PdCoPt in I4mm, no. 107 by MACE-MPA-0 (machine-learned potential) → bulk modulus 209 GPa
SnAu in Pm-3m, no. 221 by PBEsol → bulk modulus 93 GPa
FeNiCo2 in I4/mmm, no. 139 by EAM (force field) → bulk modulus 162 GPa
SnSi4C5 in R3m by MACE-MPA-0+D3(BJ) (machine-learned potential) → bulk modulus 201 GPa
ordered Ba0.5Sr0.5NbO3 in Fm-3m, no. 225 by r2SCAN → bulk modulus 187 GPa
vacancy-ordered double perovskite Cs2PtCl6 in Fm-3m by PET-OMat-S (machine-learned potential) → bulk modulus 12 GPa
InAl2AsBi2 in Cm, no. 8 by PET-MAD-S 1.6 (machine-learned potential) → bulk modulus 48 GPa
ordered AlTe0.25Se0.25S0.5 in P3m1, no. 156 by PBE+D3(BJ) → bulk modulus 31 GPa
Ga2InSb3 in P3m1, no. 156 by r2SCAN → bulk modulus 49 GPa
CrFeAs2 in P-3m1 by MACE-MPA-0 (machine-learned potential) (remark: doubtful: it relaxed to a cell whose proportions differ from the given one's by over 8%) → bulk modulus 89 GPa
NiCoRuGe6 in Imm2, no. 44 by PET-OMat-S (machine-learned potential) → bulk modulus 117 GPa
ordered Hf0.5Ti0.5N in P4/mmm, no. 123 by r2SCAN → bulk modulus 288 GPa